Simulation summary

We ran HSE06-D3(BJ)//r2SCAN+rVV10 on the reaction O-H* + SiH2(NEt2)2 → O-SiH2(NEt2)* + HNEt2 (first ligand exchange) on Si(100)-(2×1) with one OH and one H per dimer, all OH on the same side of the dimer row (surface supercell of 1.18 nm²) (remark: not checked against measurements) and found that its E_ads of the unreacted molecule (negative = bound) is -0.90 eV, its E_rxn (separated products vs. separated reactants) is -0.95 eV, its ΔE_rxn from the separated reactants to the separated products, at the most favourable site found is -1.13 eV, its reaction energy from separated reactants to adsorbed products, before desorption is -1.45 eV and its desorption energy E_des (gaseous product) is 0.51 eV. When the etch step (*O)Si(OH)3 + HCOOH(g) → *OH + Si(OCHO)(OH)3(g) (HCOOH breaking the last Si-O back bond; once the site has reacted with 2 H2O) on low-cristobalite SiO2(101) carrying 4.9 single silanol (≡Si–OH) sites per nm² (in-plane cell area of 1.63 nm²) is calculated with HSE06-D3(BJ)//r2SCAN+rVV10 with a CCSD(T) cluster correction (remark: not checked against measurements), the adsorption energy ΔE_ads of the unreacted species (more negative = more strongly bound) is -0.85 eV, the energy of reaction for infinitely separated reactants and products is 0.91 eV, the reaction energy from separated reactants to adsorbed products is -0.30 eV and the desorption energy E_des of the volatile product is 1.22 eV.